* cubic Y2O3, Ni at the Y position (Ni_Y), on the Y site with 6 O neighbours at a mean 2.28 Å, net spin 2 μB at charge -1 and 1 μB at charge -2, in a metastable form at charge -1: DD-r²SCAN mass-weighted displacement ΔQ between the charge states (-1/-2) 7.83 amu^½ Å, largest displacement of an atom between the charge states (-1/-2) 0.95 Å
* zinc-blende ZnS, Zn-site vacancy (V_Zn), net spin 0 μB at charge 0 and 1 μB at charge -1: HISS (remark: one charge is never the lowest (negative U)) mass-weighted displacement ΔQ between the charge states (0/-1) 10.40 amu^½ Å, largest displacement of an atom between the charge states (0/-1) 1.03 Å
* 4H-SiC, C–O complex (C_i–O_i), net spin 0 μB at charge +2 and 1 μB at charge +1: HISS mass-weighted displacement ΔQ between the charge states (+2/+1) 0.74 amu^½ Å, largest displacement of an atom between the charge states (+2/+1) 0.08 Å
* quartz (SiO2) (P3221, trigonal), N–H complex (N_O–H_i), net spin 1 μB at charge +1 and 0 μB at charge 0: DD-r²SCAN mass-weighted displacement ΔQ between the charge states (+1/0) 1.94 amu^½ Å, largest displacement of an atom between the charge states (+1/0) 0.17 Å
* wurtzite GaN (P63mc, hexagonal), B–vacancy complex (B_Ga–V_N), net spin 0 μB at charge +3 and 1 μB at charge +2: HISS (remark: one charge is never the lowest (negative U)) mass-weighted displacement ΔQ between the charge states (+3/+2) 4.08 amu^½ Å, largest displacement of an atom between the charge states (+3/+2) 0.27 Å
* wurtzite AlN, Ta at the Al position (Ta_Al), net spin 1 μB at charge +1 and 2 μB at charge 0: HISS mass-weighted displacement ΔQ between the charge states (+1/0) 1.92 amu^½ Å, largest displacement of an atom between the charge states (+1/0) 0.12 Å
* sapphire (Al2O3), Y–vacancy complex (Y_Al–V_O), net spin 0 μB at charge 0 and 1 μB at charge -1: HSE06 mass-weighted displacement ΔQ between the charge states (0/-1) 1.86 amu^½ Å, largest displacement of an atom between the charge states (0/-1) 0.17 Å
* wurtzite ZnO (P63mc, hexagonal), Sn–H complex (Sn_Zn–H_i), net spin 0 μB at charge +3 and 1 μB at charge +2, in a metastable form at charge +3: r2SCAN (remark: one charge is never the lowest (negative U); the pair isn't bound at some charges) mass-weighted displacement ΔQ between the charge states (+3/+2) 6.52 amu^½ Å, largest displacement of an atom between the charge states (+3/+2) 1.39 Å
* monoclinic ZrO2 (P21/c, monoclinic), Be at the Zr position (Be_Zr), net spin 0 μB at charge 0 and 1 μB at charge -1, in a metastable form at charge -1: DD-r²SCAN (remark: it has rearranged away from the named sites; the same atoms are lower as another defect; one charge is never the lowest (negative U)) mass-weighted displacement ΔQ between the charge states (0/-1) 6.32 amu^½ Å, largest displacement of an atom between the charge states (0/-1) 0.88 Å
* indium on the silicon site near the interface of a-SiO2 on a-InGaZnO4, 2.1 Å into the amorphous SiO2 from interface 1, at a site bonded to 4 O: HSE06 (remark: one site in one model; a metastable level; includes a wider rearrangement of the stack; involves a charge at which the stack's own anions bond to each other; not converged with the cell's size; its depth differs with its charge; this method missed its lab check; includes rebonding) mass-weighted displacement ΔQ between the charge states (+1/0) 36.4 amu^½ Å
* HfZrO4 (Pc, monoclinic), N at an interstitial site (N_i), net spin 1 μB at charge +2 and 0 μB at charge +1, in a metastable form at charge +1: DD-r²SCAN mass-weighted displacement ΔQ between the charge states (+2/+1) 2.68 amu^½ Å, largest displacement of an atom between the charge states (+2/+1) 0.26 Å
* c-BN, B antisite on the N site (B_N), net spin 1 μB at charge +1 and 2 μB at charge 0: r2SCAN (remark: the spin is unsure) mass-weighted displacement ΔQ between the charge states (+1/0) 0.83 amu^½ Å, largest displacement of an atom between the charge states (+1/0) 0.18 Å
* bixbyite In2O3 (Ia-3), Re on In's site, on the In site with 6 O neighbours at a mean 2.18 Å, net spin 2 μB at charge +2 and 3 μB at charge +1, in a metastable form at charge +2: DD-r²SCAN mass-weighted displacement ΔQ between the charge states (+2/+1) 1.69 amu^½ Å, largest displacement of an atom between the charge states (+2/+1) 0.13 Å
* diamond cubic Si (Fd-3m, cubic), C at an interstitial site (C_i), net spin 0 μB at charge 0 and 1 μB at charge -1: r2SCAN mass-weighted displacement ΔQ between the charge states (0/-1) 1.63 amu^½ Å, largest displacement of an atom between the charge states (0/-1) 0.28 Å
* an O vacancy near the interface of SiO2 on Si0.75Ge0.25(110) strained to Si, 5.1 Å into the amorphous SiO2 from interface 1, at a site bonded to 2 Si: HSE06 (remark: one site in one model; a metastable level; the carrier is trapped on other atoms nearby; its rebonding leaves an atom further out short of a bond; the defect moves or rebonds away from this site; not converged with the cell's size; this method missed its lab check) mass-weighted displacement ΔQ between the charge states (+2/+1) 2.1 amu^½ Å
* beta-Ga2O3 (C2/m, monoclinic), vanadium at the Ga position, on the Ga site with 6 O neighbours at a mean 2.00 Å, net spin 1 μB at charge +1 and 2 μB at charge 0: DD-r²SCAN mass-weighted displacement ΔQ between the charge states (+1/0) 1.43 amu^½ Å, largest displacement of an atom between the charge states (+1/0) 0.12 Å
* nitrogen on the oxygen site near the interface of a-HfO2 on a-InGaZn4O7, 4.0 Å into the amorphous InGaZn4O7 from interface 2, at a site bonded to 1 Ga + 2 Zn: HSE06 (remark: one site in one model; a metastable level; the glass itself may hold the carrier; includes a wider rearrangement of the stack; not converged with the cell's size; this method missed its lab check; includes rebonding) mass-weighted displacement ΔQ between the charge states (+4/+3) 25.0 amu^½ Å
* hexagonal La2O3 (P-3m1), vanadium (V, which isn't a vacancy) on La's site, net spin 0 μB at charge +2 and 1 μB at charge +1: r2SCAN mass-weighted displacement ΔQ between the charge states (+2/+1) 2.90 amu^½ Å, largest displacement of an atom between the charge states (+2/+1) 0.18 Å
* rutile GeO2, Ag at the Ge position (Ag_Ge), net spin 0 μB at charge +1 and 1 μB at charge 0, in a metastable form at charge +1: DD-r²SCAN mass-weighted displacement ΔQ between the charge states (+1/0) 1.12 amu^½ Å, largest displacement of an atom between the charge states (+1/0) 0.11 Å
* monoclinic HfO2 (P21/c, monoclinic), Ti–H complex (Ti_Hf–H_i), net spin 0 μB at charge -1 and 1 μB at charge -2, in a metastable form at charge -1: DD-r²SCAN (remark: one charge is never the lowest (negative U); the pair isn't bound at some charges) mass-weighted displacement ΔQ between the charge states (-1/-2) 1.73 amu^½ Å, largest displacement of an atom between the charge states (-1/-2) 0.14 Å
* InGaZnO4 (P2/m, monoclinic), W–O complex (W_In–O_i), with its cations ordered, on the In site with 6 O neighbours at a mean 2.19 Å, net spin 1 μB at charge +2 and 0 μB at charge +1, in a metastable form at charge +1: HISS (remark: one charge is never the lowest (negative U)) mass-weighted displacement ΔQ between the charge states (+2/+1) 5.05 amu^½ Å, largest displacement of an atom between the charge states (+2/+1) 0.24 Å
* periclase (MgO), Ti at the Mg position (Ti_Mg), net spin 1 μB at charge +1 and 2 μB at charge 0: HISS mass-weighted displacement ΔQ between the charge states (+1/0) 1.16 amu^½ Å, largest displacement of an atom between the charge states (+1/0) 0.13 Å
* zinc-blende GaAs, C–vacancy complex (C_As–V_Ga), net spin 2 μB at charge -2 and 1 μB at charge -3: DD-r²SCAN (remark: the pair isn't bound at some charges) mass-weighted displacement ΔQ between the charge states (-2/-3) 2.95 amu^½ Å, largest displacement of an atom between the charge states (-2/-3) 0.19 Å
* nitrogen on the oxygen site near the interface of a-Al2O3 on a-InGaZnO4, 1.4 Å into the amorphous Al2O3 from interface 2, at a site bonded to 3 Al: HSE06 (remark: one site in one model; a metastable level; the glass itself may hold the carrier; this method missed its lab check; includes rebonding) mass-weighted displacement ΔQ between the charge states (+1/0) 12.2 amu^½ Å
* interstitial O near the interface of SiO2 on Si(001) under 1.5% biaxial tension, 5.1 Å into the amorphous SiO2 from interface 2, bonded to 1 O + 1 Si at charge 0, bonded to 2 Si at charge -2: HSE06 (remark: one site in one model; the defect moves or rebonds away from this site; its depth differs with its charge; this method missed its lab check; includes rebonding) mass-weighted displacement ΔQ between the charge states (0/-1) 15.2 amu^½ Å
* β-Si3N4, Al–vacancy complex (Al_Si–V_N), on the N site with 3 Si neighbours at a mean 1.73 Å, net spin 0 μB at charge +2 and 1 μB at charge +1: HISS (remark: one charge is never the lowest (negative U)) mass-weighted displacement ΔQ between the charge states (+2/+1) 3.86 amu^½ Å, largest displacement of an atom between the charge states (+2/+1) 0.52 Å
* O_i near the m-HfO2(001)/a-SiO2 interface, 2.2 Å into the monoclinic HfO2 from interface 1, bonded to 2 Hf + 1 O at charge +2, bonded to 2 Hf + 1 Si at charge -2: HSE06 (remark: one site in one model; the defect moves or rebonds away from this site; not converged with the cell's size; its depth differs with its charge; this method missed its lab check; includes rebonding) mass-weighted displacement ΔQ between the charge states (0/-2) 24.0 amu^½ Å
* diamond (C), B–H complex (B_C–H_i), net spin 0 μB at charge 0 and 1 μB at charge -1: HISS (remark: the pair isn't bound at some charges) mass-weighted displacement ΔQ between the charge states (0/-1) 2.50 amu^½ Å, largest displacement of an atom between the charge states (0/-1) 1.18 Å
* H_i close to the Si(001)–HfSiO4 boundary, 7.9 Å into the Si from interface 2, the lower (001) face of Si against HfSiO4, bonded to 2 Si at charge +1, bonded to 1 Si at charge -1: HSE06 (remark: one site in one model; this method missed its lab check; includes rebonding) mass-weighted displacement ΔQ between the charge states (+1/-1) 5.2 amu^½ Å
* H interstitial near the amorphous HfO2/amorphous In2O3 interface, 3.2 Å into the amorphous In2O3 from interface 1, bonded to 1 O at charge +1, bonded to 1 In at charge -1: HSE06 (remark: one site in one model; one charge is only metastable; not converged with the cell's size; this method missed its lab check; includes rebonding) mass-weighted displacement ΔQ between the charge states (+1/-1) 16.3 amu^½ Å